Simulation summary

crystal, space group, system, method, remark, result
ZnCdLa2As2O2, No. 115, -, PBEsol, without LO-TO splitting, top zone-centre optical mode 404 cm-1
TiLiNaF6, No. 149, -, HSE06, -, computed electronic band gap 7.0 eV
Hf6Al2PN, C2/m, on the lattice of Ti6Al2PN, HSE06, -, computed electronic band gap 0.0 eV
SnIn2MnO6, No. 146, "under biaxial strain of +3% in the (10-10) plane, other dimensions fixed", r2SCAN, -, mean nearest-neighbour distance 2.122 angstrom; shortest Mn nearest-neighbour distance 2.139 angstrom; maximum distance from Mn to its first-shell neighbors 2.450 angstrom